{"compound": "w-aluminum nitride", "system": "silicon dopant on an aluminum site neighboring a calcium dopant on an aluminum site (Si_Al–Ca_Al), charge +1, spin 1/2, about C1 symmetry, nucleus: Al with 4 N at 1.86 to 1.94 Å, 1.94 Å from the atom with the most spin", "method": "DFT-HSE06", "aluminum-27 nuclear quadrupole coupling eQV_zz/h [MHz]": 9.24, "nuclear quadrupole coupling asymmetry η": 0.33, "Voronoi spin population of the atom [electrons]": -0.001, "s contribution to the site's PAW-sphere spin magnetisation [electrons]": -0.002, "p contribution to the site's PAW-sphere spin magnetisation [electrons]": -0.005, "atomic d spin population ρd (PAW sphere) [electrons]": 0.003}